Simulation summary

A (100)-oriented surface of Nb2Al3 [C2/m] (10.4 Å film) was studied in r2SCAN, where its vacuum work function equals 4.11 eV.

Within HSE06, the point defect V(Pt)^{×} in Ca2PtAl3 [P63/mmc] (36-atom cell, from the pure elements) (remark: doubtful: it includes the strain energy of another functional's geometry) is found to have a ΔE_f of 4.58 eV.

Within mBEEF, the point defect Cs(Rb) in RbI3 [Pnma] (1 in 8) (remark: doubtful: it includes the strain energy of another functional's geometry) is found to have an energy of substitution of -0.20 eV.

Within r2SCAN, Ru4BeSn7 [Cm] (middle pair) is found to have an electronic DOS in a window of about ±0.4 eV centered on the Fermi energy of 0.547 states/eV per atom.

Within r2SCAN, Sc3AsTe3 [P21/m] is found to have an electronic DOS in a window of about ±0.4 eV centered on the Fermi energy of 0.163 states/eV per atom.

Within r2SCAN, Ta4Ti3C7 [R3m] is found to have an electronic DOS in a window of about ±0.4 eV centered on the Fermi energy of 0.276 states/eV per atom.

Si substituting for Sn (next to 3 Au and 1 Sb) in Au2Sn2Sb [Cmc21] (1 in 12) was studied in PBEsol, where its energy of substitution equals 0.36 eV.

Within PBEsol+D3, Ga7AlP2As6 [R3m] is found to have a theoretical widest band gap in the vicinity of the Fermi level of 0.808 eV and a theoretical energy gap between occupied and unoccupied states of 0.808 eV.

Within PBEsol, S substituting for Te (4-fold site) in K6InTe4Cl [P63mc] (1 in 16) is found to have a theoretical widest band gap in the vicinity of the Fermi level of 2.073 eV and a theoretical energy gap between occupied and unoccupied states of 2.073 eV.

Within HSE12, FePt4 [I4/m] is found to have a magnetic moment per atom of 1.09 μB per atom.

A sheet of SnSeTe was studied in r2SCAN+rVV10, where its vacuum work function equals 5.61 eV.

Within r2SCAN, Zr3Rh2PdIn3 [P-62m] is found to have an electronic DOS in a window of about ±0.4 eV centered on the Fermi energy of 0.477 states/eV per atom.

A (010)-oriented surface of Sc6Sb5Se [C2/m] (12.2 Å film) was studied in r2SCAN, where its average nearest-neighbor distance equals 2.839 Å, its extent of the slab's atomic coordinates along the surface normal equals 10.70 Å and its shortest nearest-neighbor distance equals 2.677 Å.

Within LDA, Al3InSe10 [P1] (remark: doubtful: it includes the strain energy of another functional's geometry) is found to have a formation energy referenced to the Cc phases of In2Se5 and Al2Se5 of 5.124 meV/atom.

Within optPBE-vdW, BaRh2Zn2 [I4/mmm] is found to have an electronic DOS in a window of about ±0.4 eV centered on the Fermi energy of 0.561 states/eV per atom.

Within PBEsol, ZrTaCSn [P-3m1] is found to have an electronic DOS in a window of about ±0.4 eV centered on the Fermi energy of 0.398 states/eV per atom.